DFT results

Calculations on tetragonal CuInCl4 (I-4, tetragonal) with r2SCAN yield a lattice constant a of 5.429 Å and a lattice constant c of 10.84 Å. Calculations on Ta8Au (I4/mmm) with r2SCAN yield a lattice constant a of 9.662 Å, a lattice constant c of 3.450 Å, a density of 16.96 g/cm³, a mean distance to the nearest neighbour of 2.838 Å and a shortest distance between two atoms of 2.814 Å. With PBEsol, we obtain for substitutional vanadium on the W site in orthorhombic WO3 (Pbcn, orthorhombic) (1-in-8 replacement) a lattice constant a of 7.621 Å, a lattice constant b of 7.618 Å, a lattice constant c of 7.473 Å, a mean distance from the doped site to its 6 nearest neighbours of 1.896 Å and a change in volume per atom of -0.954 %. With r2SCAN, we obtain for substitutional Li on the Nb site in WC-type NbN (P-6m2, hexagonal) (1-in-18 replacement) a lattice constant a of 2.955 Å, a lattice constant c of 2.849 Å, a mean distance from the doped site to its 6 nearest neighbours of 2.289 Å and a change in volume per atom of -0.799 %. Calculations on substitutional P on the C site (site 2 of 2) in monoclinic Si7C (Cm, monoclinic) (1-in-4 replacement) with r2SCAN yield a lattice constant a of 13.69 Å, a lattice constant b of 3.734 Å, a lattice constant c of 12.64 Å, a mean distance from the doped site to its 4 nearest neighbours of 2.373 Å and a change in volume per atom of 3.507 %. With r2SCAN, we obtain for substitutional Te on the S site in rhombohedral BaMgS2O8 (R-3, rhombohedral) (1-in-8 replacement) a lattice constant a of 4.942 Å, a lattice constant c of 22.17 Å, a mean distance from the doped site to its 4 nearest neighbours of 1.812 Å and a change in volume per atom of 2.535 %. Calculations on substitutional In on the Sr site in tetragonal CsSrBi (P4/nmm, tetragonal) (1-in-8 replacement) with r2SCAN yield a lattice constant a of 5.712 Å, a lattice constant c of 9.090 Å, a mean distance from the doped site to its 4 nearest neighbours of 3.285 Å and a change in volume per atom of -2.313 %. With r2SCAN, we obtain for Cr substituting for Mg in MgO (Fm-3m) (1 in 27) a lattice constant a of 4.213 Å, a mean distance from the doped site to its 6 nearest neighbours of 2.150 Å and a change in volume per atom of 0.596 %. With r2SCAN, we obtain for substitutional Fe on the In site in CuAu-type CuInS2 (1-in-8 replacement) a lattice constant a of 3.906 Å, a lattice constant c of 5.459 Å, a mean distance from the doped site to its 4 nearest neighbours of 2.309 Å and a change in volume per atom of -1.858 %. Calculations on Sr3FeN3 (P63/m) with r2SCAN yield a lattice constant a of 7.610 Å and a lattice constant c of 5.286 Å. With r2SCAN, we obtain for substitutional Ni on the Zn site in triclinic ZnIn2S2Se2 (P1, triclinic) (1-in-5 replacement) a lattice constant a of 5.601 Å, a lattice constant b of 5.611 Å, a lattice constant c of 6.945 Å, a mean distance from the doped site to its 4 nearest neighbours of 2.351 Å and a change in volume per atom of -0.560 %. Calculations on W substituting for U in Ba2UCoO6 (Fm-3m) (1 in 4) with PBEsol yield a lattice constant a of 8.213 Å, a mean distance from the doped site to its 6 nearest neighbours of 1.937 Å and a change in volume per atom of -1.996 %. Calculations on substitutional Mg on the Pd site in cubic Pd3In7 (Im-3m, cubic) (1-in-12 replacement) with r2SCAN yield a lattice constant a of 9.547 Å, a mean distance from the doped site to its 9 nearest neighbours of 2.928 Å and a change in volume per atom of 1.517 %. Calculations on substitutional Mo on the Ti site in C49-TiSi2 (10% Mo doping) with r2SCAN yield a lattice constant a of 3.516 Å, a lattice constant b of 13.49 Å, a lattice constant c of 3.571 Å, a mean distance from the doped site to its 10 nearest neighbours of 2.665 Å and a change in volume per atom of -0.363 %. With r2SCAN, we obtain for Ti substituting for Zr in Sc3ZrSn2N2 (P3m1) (1 in 4) a lattice constant a of 3.287 Å, a lattice constant c of 14.40 Å, a mean distance from the doped site to its 3 nearest neighbours of 2.180 Å and a change in volume per atom of -1.005 %. With r2SCAN, we obtain for substitutional As on the N site (site 6 of 7) in rhombohedral Sc3In2Ga2N7 (R3m, rhombohedral) (3.57% As doping) a lattice constant a of 3.208 Å, a lattice constant c of 54.18 Å, a mean distance from the doped site to its 6 nearest neighbours of 2.469 Å and a change in volume per atom of 2.997 %. Calculations on cubic MoCu3Se4 (P-43m, cubic) with r2SCAN yield a lattice constant a of 5.606 Å. Calculations on tetragonal LiLa2AuO2Se2 (P-4m2, tetragonal) with r2SCAN yield a lattice constant a of 4.120 Å and a lattice constant c of 9.102 Å. With r2SCAN, we obtain for rhombohedral Y2BiTe (R-3m, rhombohedral) a lattice constant a of 4.421 Å and a lattice constant c of 21.61 Å. With r2SCAN, we obtain for Y7Au2Te2 (Imm2) a lattice constant a of 4.064 Å, a lattice constant b of 15.62 Å and a lattice constant c of 9.777 Å. With r2SCAN, we obtain for substitutional O on the N site in tetragonal Ca2RhPdN (P4/mmm, tetragonal) (1-in-6 replacement) a lattice constant a of 4.934 Å, a lattice constant c of 3.775 Å, a mean distance from the doped site to its 2 nearest neighbours of 1.999 Å and a change in volume per atom of -0.394 %. With PBEsol, we obtain for tetragonal MoNi14Ge (P4/mmm, tetragonal) a lattice constant a of 4.979 Å and a lattice constant c of 6.961 Å. With r2SCAN, we obtain for monoclinic NiWO4 (C2/m, monoclinic) a lattice constant a of 9.598 Å, a lattice constant b of 8.746 Å, a lattice constant c of 7.724 Å and a β of the conventional cell of 114.5 °. Calculations on Fe substituting for Al (site 2 of 2) in In5Al2As7 (P1) (1 in 4) with r2SCAN yield a lattice constant a of 4.233 Å, a lattice constant b of 7.311 Å, a lattice constant c of 12.66 Å, a mean distance from the doped site to its 4 nearest neighbours of 2.449 Å and a change in volume per atom of -0.169 %. With r2SCAN, we obtain for substitutional As on the Sn site in trigonal TaSn2 (P3212, trigonal) (1-in-18 replacement) a lattice constant a of 5.355 Å, a lattice constant c of 7.383 Å, a mean distance from the doped site to its 10 nearest neighbours of 2.957 Å and a change in volume per atom of -0.932 %. With r2SCAN, we obtain for substitutional Se on the O site in delafossite AgAlO2 (R-3m, rhombohedral) (1-in-26 replacement) a lattice constant a of 2.906 Å, a lattice constant c of 18.69 Å, a mean distance from the doped site to its 4 nearest neighbours of 2.348 Å and a change in volume per atom of 3.468 %. Calculations on Zn substituting for Ag in AgInSe2 (R-3m) (1 in 7) with PBEsol yield a lattice constant a of 3.942 Å, a lattice constant c of 19.25 Å, a mean distance from the doped site to its 6 nearest neighbours of 2.706 Å and a change in volume per atom of -0.369 %. Calculations on hexagonal ordered Na0.5Li0.5O (P-6m2, hexagonal) with PBEsol yield a lattice constant a of 3.555 Å, a lattice constant c of 4.036 Å, a density of 2.328 g/cm³, a mean distance to the nearest neighbour of 1.930 Å, a mean distance from Li to its 6 nearest neighbours of 2.396 Å and a mean distance from Na to its 6 nearest neighbours of 2.196 Å. With r2SCAN, we obtain for orthorhombic ordered YAs0.25Sb0.75 (Cmmm, orthorhombic) a lattice constant a of 8.664 Å, a lattice constant b of 12.23 Å and a lattice constant c of 4.318 Å. With HSE06, we obtain for rhombohedral LuBiO3 (R3c, rhombohedral) a lattice constant a of 5.996 Å, a lattice constant c of 15.16 Å, a density of 9.119 g/cm³, a mean distance to the nearest neighbour of 2.170 Å and a shortest distance between two atoms of 2.168 Å. With HSE06, we obtain for monoclinic K2HTiF7 (P21/m, monoclinic) a lattice constant a of 6.159 Å, a lattice constant b of 6.028 Å and a lattice constant c of 9.237 Å. With r2SCAN, we obtain for LaRu2Ge2 (I4/mmm) a lattice constant a of 4.308 Å, a lattice constant c of 10.14 Å, a density of 8.582 g/cm³, a mean distance to the nearest neighbour of 2.615 Å and a shortest distance between two atoms of 2.438 Å. When LaRu2Ge2 (I4/mmm) is measured, a = 4.288, c = 10.133 Å (CeAl2Ga2 type).